First-principles data

## Ti2Co3Si (P63/mmc)
HISS results
density of states within about 0.4 eV of the Fermi level: 0.523 states/eV per atom

## monoclinic V3Si (C2, #5), Zn substitutional on Si, 1/8 substitution
GGA-PBEsol results
density of states within about 0.4 eV of the Fermi level: 0.939 states/eV per atom

## hexagonal BaNi3Ge2 (P63/mmc, #194), neutral vacant Ni site (12-fold site), 36 atoms/cell
r²SCAN results
density of states within about 0.4 eV of the Fermi level: 0.579 states/eV per atom

## monoclinic Ti4C2SnPb (P2/m, #10)
SCAN results
density of states within about 0.4 eV of the Fermi level: 0.593 states/eV per atom

## tetragonal Ti4ZnGe7 (I-4m2, #119), neutral Ge on the Ti site (10-fold site), 48 atoms/cell
HLE17 results
density of states within about 0.4 eV of the Fermi level: 0.471 states/eV per atom

## La2Pd4InAl3 (C222), neutral Pd vacancy (site 2 of 3), 30-atom cell
r2SCAN+SOC results
density of states within about 0.4 eV of the Fermi level: 0.584 states/eV per atom

## Nb5Mo5Si6 (P1)
HSE12s results
density of states within about 0.4 eV of the Fermi level: 0.458 states/eV per atom

## triclinic PdTe4 (P-1, #2)
HSE06+D3(BJ) results
density of states within about 0.4 eV of the Fermi level: 0.420 states/eV per atom

## monoclinic Cu2SO5 (C2/m, #12), Bi substitutional on Cu (4-fold site), with 25% bismuth
GGA-PBEsol results
remark: doubtful: the moment doesn't fit the electron count, so bands are partly filled on this k-mesh
density of states within about 0.4 eV of the Fermi level: 0.303 states/eV per atom
spin polarisation near the Fermi level: -39.03 %
net spin moment of the cell: 1.86 μB
largest spin moment on one atom: 0.511 μB

## NaCl-type ScSe, Re substitutional on Sc, with 12.5% rhenium
GGA-PBEsol results
density of states within about 0.4 eV of the Fermi level: 0.519 states/eV per atom

## cubic WCr4Al (F-43m, #216), Mn substitutional on Cr, 1/16 substitution
GGA-PBEsol results
density of states within about 0.4 eV of the Fermi level: 0.760 states/eV per atom

## Ti6Rh7Al16 (Fm-3m), Au substituting for Rh (site 1 of 2), 1 in 7
GGA-PBEsol results
density of states within about 0.4 eV of the Fermi level: 0.432 states/eV per atom

## rock salt InP (Fm-3m, #225), W substitutional on In, 1/16 substitution
r²SCAN results
density of states within about 0.4 eV of the Fermi level: 0.341 states/eV per atom

## L12 TiAl3 (Pm-3m, #221), Fe substitutional on Al, 1/24 substitution
HSE results
density of states within about 0.4 eV of the Fermi level: 0.393 states/eV per atom
spin polarisation near the Fermi level: -2.34 %
largest spin moment on one atom: 2.881 μB

## Ti4Nb4Si5Ge3 (Pm), neutral Nb vacancy (next to 2 Ge, 2 Nb, 6 Si and 2 Ti), 32-atom cell
HSE results
density of states within about 0.4 eV of the Fermi level: 0.428 states/eV per atom

## cubic Mg4As3 (I-43d, #220), neutral Mg self-interstitial, 56 atoms/cell
HSE03 results
density of states within about 0.4 eV of the Fermi level: 0.257 states/eV per atom

## Sc6SnSe5 (C2/m), neutral Se vacancy (site 3 of 3), 36-atom cell
HSE results
density of states within about 0.4 eV of the Fermi level: 0.425 states/eV per atom

## tetragonal AgCu3Zn4 (P4/mmm, #123), Ga substitutional on Cu (site 3 of 3), 1/12 substitution
r²SCAN results
density of states within about 0.4 eV of the Fermi level: 0.244 states/eV per atom

## tetragonal PtAu2Zn (P4mm, #99), Cu substitutional on Zn, 1/8 substitution
r²SCAN results
density of states within about 0.4 eV of the Fermi level: 0.282 states/eV per atom

## MgYSc2Cu4 (R-3m), neutral Sc vacancy, 32-atom cell
r²SCAN results
density of states within about 0.4 eV of the Fermi level: 0.656 states/eV per atom

## monoclinic TaMoS3Te (Pm, #6), As substitutional on S (site 1 of 6), 1/12 substitution
optB88-vdW results
density of states within about 0.4 eV of the Fermi level: 0.507 states/eV per atom

## 2H-Ag, substitutional Sb dopant, with 3.12% antimony
GGA-PBEsol results
density of states within about 0.4 eV of the Fermi level: 0.283 states/eV per atom

## tetragonal Sc5Se4S (I4/m, #87), neutral vacant Sc site (next to 2 S and 4 Se), 30 atoms/cell
r²SCAN results
remark: doubtful: the average over energy may be far from the value at the Fermi level itself, and can even change the other way
density of states within about 0.4 eV of the Fermi level: 0.505 states/eV per atom

## orthorhombic Mg3Ga (Pmmn, #59), neutral vacant Ga site, 32 atoms/cell
r²SCAN results
density of states within about 0.4 eV of the Fermi level: 0.351 states/eV per atom

## orthorhombic Ca5Ag2Al (Fmmm, #69), Ge substitutional on Al, 1/4 substitution
vdW-DF-cx results
density of states within about 0.4 eV of the Fermi level: 0.682 states/eV per atom

## tetragonal RuNbO4 (P-421m, #113), Se substitutional on O (next to 1 Nb and 2 Ru), 1/16 substitution
DFT-LDA results
density of states within about 0.4 eV of the Fermi level: 0.368 states/eV per atom

## orthorhombic RuRh3Al4 (Pmmm, #47), neutral vacant Al site (next to 6 Al, 6 Rh and 2 Ru), 32 atoms/cell
r2SCAN+D3(BJ) results
density of states within about 0.4 eV of the Fermi level: 0.339 states/eV per atom

## tetragonal MnNi5Sb (P4/mmm, #123), Fe substitutional on Mn, 1/4 substitution
r²SCAN results
density of states within about 0.4 eV of the Fermi level: 0.590 states/eV per atom
spin polarisation near the Fermi level: -17.48 %
net spin moment of the cell: 22.14 μB
largest spin moment on one atom: 3.712 μB

## BaLaCuO4 (I4mm), Zn substituting for Cu, 1 in 5
HSE results
remark: doubtful: the average over energy may be far from the value at the Fermi level itself, and can even change the other way
density of states within about 0.4 eV of the Fermi level: 0.169 states/eV per atom

## rhombohedral SrAu2Cu (R-3m, #166), Ni substitutional on Cu, 1/8 substitution
BEEF-vdW results
density of states within about 0.4 eV of the Fermi level: 0.352 states/eV per atom

## TiV2Sn (P42/mmc), Nb substituting for Ti, 25% Nb
HSE results
remark: doubtful: the cells may differ in a second way, such as a distortion that only some of them made, so their differences needn't come from the stated change
density of states within about 0.4 eV of the Fermi level: 0.797 states/eV per atom

## L12 Ni3Fe (Pm-3m, #221), Si substitutional on Ni, 1/24 substitution
GGA-PBEsol results
density of states within about 0.4 eV of the Fermi level: 0.944 states/eV per atom
spin polarisation near the Fermi level: -61.14 %
net spin moment of the cell: 36.55 μB
largest spin moment on one atom: 2.895 μB